Simulation summary

- polar orthorhombic (Pca21) HfO2 with Gd on 6.25% of the cation sites and compensating vacancies on 1.56% of the O sites, (111) film at -3% biaxial strain, one quasi-random Hf30Gd2O63 cell, single domain, axis 1 the long one and 3 along the polarization as counted from fluorite: r2SCAN (remark: not checked against measurements) elastic constant C11 422 GPa, elastic constant C22 412 GPa, elastic constant C33 408 GPa, elastic constant C23 143 GPa, elastic constant C13 146 GPa, elastic constant C12 180 GPa
- polar orthorhombic (Pca21) ZrO2 with Be on 3.12% of the cation sites and compensating vacancies on 1.56% of the O sites, stress-free, one quasi-random Zr31BeO63 cell, single domain, axis 1 the long one and 3 along the polarization as counted from fluorite: LDA (remark: not checked against measurements) elastic constant C11 368 GPa, elastic constant C22 364 GPa, elastic constant C33 337 GPa, elastic constant C23 112 GPa, elastic constant C13 133 GPa, elastic constant C12 160 GPa
- silicon-doped Hf0.5Zr0.5O2 in the polar Pca2_1 phase, Si on 3.12% of cation sites, unstressed, one Zr16Hf15SiO64 special quasi-random structure, single-domain, long axis labelled 1, positive 3 along the polarization relative to the fluorite parent phase: LDA (remark: not checked against measurements) elastic constant C11 410 GPa, elastic constant C22 393 GPa, elastic constant C33 374 GPa, elastic constant C23 137 GPa, elastic constant C13 131 GPa, elastic constant C12 167 GPa
- tellurium-doped ZrO2 in the polar Pca2_1 phase, Te on 3.12% of cation sites, unstressed, one Zr31TeO64 special quasi-random structure, single-domain, long axis labelled 1, positive 3 along the polarization relative to the fluorite parent phase: HSE06 (remark: not checked against measurements) elastic constant C11 344 GPa, elastic constant C22 390 GPa, elastic constant C33 384 GPa, elastic constant C23 126 GPa, elastic constant C13 99 GPa, elastic constant C12 133 GPa
- polar orthorhombic (Pca21) HfO2 with Y on 6.25% of the cation sites and Nb on 6.25% of the cation sites, stress-free, one quasi-random Hf28Y2Nb2O64 cell, single domain, axis 1 the long one and 3 along the polarization as counted from fluorite: PBEsol (remark: not checked against measurements) elastic constant C11 374 GPa, elastic constant C22 388 GPa, elastic constant C33 377 GPa, elastic constant C23 129 GPa, elastic constant C13 114 GPa, elastic constant C12 147 GPa
- Y-doped wurtzite Al0.75Sc0.25N with Y on 12.5% of cation sites, zero pressure, one Al30Sc12Y6N48 SQS, single-domain state: PBEsol (remark: not checked against measurements) elastic constant C11 264 GPa, elastic constant C12 145 GPa, elastic constant C13 126 GPa, elastic constant C33 183 GPa, elastic constant C44 91 GPa
- polar orthorhombic (Pca21) HfO2 with Yb on 12.5% of the cation sites and compensating vacancies on 3.12% of the O sites, stress-free, one quasi-random Hf28Yb4O62 cell, single domain, axis 1 the long one and 3 along the polarization as counted from fluorite: r2SCAN (remark: not checked against measurements) elastic constant C11 348 GPa, elastic constant C22 389 GPa, elastic constant C33 395 GPa, elastic constant C23 132 GPa, elastic constant C13 111 GPa, elastic constant C12 143 GPa
- Si-doped wurtzite AlN with Si on 6.25% of cation sites and charge-compensating vacancies on 2.08% of cation sites, (0001) film, -3% biaxial strain, one Al44Si3N48 SQS, single-domain: r²SCAN+rVV10 (remark: not checked against measurements) elastic constant C11 456 GPa, elastic constant C12 183 GPa, elastic constant C13 109 GPa, elastic constant C33 460 GPa, elastic constant C44 106 GPa